First-principles data

## In2Ga2PSb3 (P3m1), (11-20) facet, 4.3-Å-thick slab
DFT (r2SCAN) results
calculated lowest direct band-gap energy E_dir: 1.720 eV

## Ba2ZnBi2 (Cmc21), (100) facet, 9.7-Å-thick slab
DFT-PBEsol results
electron affinity χ: 3.12 eV

## CaCoSi (P4/nmm), gold substitutional on cobalt, 1 out of 8
N12-SX results
mean density of states in a window of roughly ±0.4 eV centred on EF: 0.312 states/eV per atom

## Sn2Se3Te (Pm)
rVV10 results
remark: doubtful: it relaxed to a cell whose proportions differ from the given one's by over 8%
formation energy from the elements: -0.23 eV per atom